Calculated properties

[r²SCAN] amorphous In-Ga-Zn-O (In:Ga:Zn = 3:2:1), In atom (bonded to 5 O; 3.75 Å from the defect) at an O vacancy (charge 0; the missing O was bonded to 3 In and 1 Ga; nearest metals In at 1.4 Å, Ga at 2.1 Å, In at 2.3 Å, In at 2.6 Å and Zn at 3.3 Å) (remark: not checked against measurements; a learned potential made the glass; it may ionize in a larger cell; with the core hole its sign may differ): initial-state In 1s binding energy relative to the average for indium in the defect-free film = -0.01 eV, In 1s binding energy shift without final-state effects, relative to the same atom in the absence of the defect = -0.29 eV
[B2GP-PLYP-D3(BJ)//ωB97X-D3(BJ)] gas-phase dissociation TiCp(NH2) → Ti(NH2) + Cp (remark: not checked against measurements): bond cleavage energy at 0 K = 4.51 eV
[r²SCAN] RuSi in Pm-3m, cubic, point defect Ti_{Si}: Ω_rel (supercell size: 216 sites) = 3.3 Å3, nearest defect atom–Ru distance = 2.57 Å, Bader net charge of the titanium atom forming the defect = 1.48 e
[r²SCAN] amorphous In-Ga-Zn-O (In:Ga:Zn = 5:1:3), O atom (bonded to 2 In, 1 Ga and 1 Zn; 2.57 Å from the defect) at an O vacancy holding one H (charge -1; as H on metal; the missing O was bonded to 1 Ga and 2 Zn; nearest metals In at 1.6 Å, In at 1.8 Å, Zn at 1.9 Å, Zn at 3.5 Å and In at 3.6 Å) (remark: such values missed their lab check; a learned potential made the glass; it may ionize in a larger cell; metals trap two of the electrons, and in HSE06 such forms are almost never as stable as charge +1): ¹⁷O quadrupolar coupling constant C_Q = 2.29 MHz, EFG asymmetry parameter η = 0.63
[r2SCAN-D4//PBE0-D3(BJ)] gas-phase reaction Zn(CF3)Cl → ZnCl + CF3 (remark: the same calculation in ωB97M-V missed its lab check): bond dissociation enthalpy at 298 K = 276.7 kJ mol⁻¹
[rev-vdW-DF2] SiFCH3* dissociation into CH3* and SiF* on Mo(110) (remark: not checked against measurements): ΔE of reaction with adsorbates at infinite separation = -0.79 eV
[r2SCAN on PBEsol geometries] Ru in P63/mmc, interstitial C at the prismatic ⟨a⟩ edge dislocation, Burgers vector 1/3⟨11-20⟩, line along [0001], glide plane (1-100), one defect per 8.5 Å of line (remark: this method missed its lab check in other metals): binding energy to the dislocation (positive = attractive) = 1.58 eV
[r²SCAN] polar o-ZrO2 with 6.25% of the cations replaced by Si, zero external stress, single Zr30Si2O64 SQS cell, concerted ferroelectric switching by O migration across the cation layers via Pbcm (remark: not checked against measurements): energy barrier for polarization reversal = 180.4 meV per formula unit, total energy change on polarization reversal with the dopant configuration frozen = 0.0 meV per formula unit, ferroelectric polarization Ps along c, half of the total reversal 2P_s = 81.3 μC/cm2